r2SCAN+rVV10 gives a (100)-oriented surface of Cd8Te7Se (space group F-43m) (a half-occupied layer of Cd termination above 4 Te, from the bulk band edges) an electron affinity (EA) of 4.34 eV.